Task: estimate the r²SCAN result for P_As at the Ga core of the 30° Shockley partial dislocation in cubic gallium(III) arsenide [F4̄3m, no. 216] (Burgers vector 1/6⟨112⟩, line along ⟨110⟩, glide plane (111), core structure: glide set, with its core atoms paired along the line, one defect per 16.0 Å of line) (remark: this method missed its lab check in Si).
Answer: defect–dislocation binding energy at EF = EV + 0.18 eV, positive for attraction 0.11 eV and defect–dislocation binding energy at EF = EV + 0.88 eV, positive for attraction 0.07 eV

Q: What does GGA-PBEsol give for Re_2 cluster supported on a WS₂ monolayer (lowest form found, unreacted with the surface) (remark: the same calculation in r2SCAN+rVV10 missed its lab check; rests on an intact structure that is metastable against reacting with the surface)?
A: The energy per metal atom referenced to the bulk phase of the metal is 5.17 eV and the binding energy per atom relative to free atoms (positive = bound) is 3.62 eV.

Q: What does r²SCAN+rVV10 give for Be/Sn co-substituted wurtzite AlN with cation-site fractions of 16.7% Be and 16.7% Sn (stress-free, one quasi-random Al32Be8Sn8N48 cell, uniform polarization reversal through the layered hexagonal structure)?
A: The volume per cation at the transition state is 20.55 Å3, the c/a ratio at the transition state is 1.355 and the calculated E_gap (at the transition state) is 1.39 eV.

Task: estimate the HISS result for a silicon vacancy near the interface of SiO₂ with the (001) surface of relaxed Si₀.₂₅Ge₀.₇₅ (2.4 Å into the Si0.25Ge0.75 from interface 1, at a site bonded to 2 Ge + 2 Si) (remark: one site in one model; includes a wider rearrangement of the stack; not converged with the cell's size; the same calculation in HSE06 missed its lab check).
Answer: (-1/-2) charge transition level above the VBM of Si₀.₂₅Ge₀.₇₅ 0.80 eV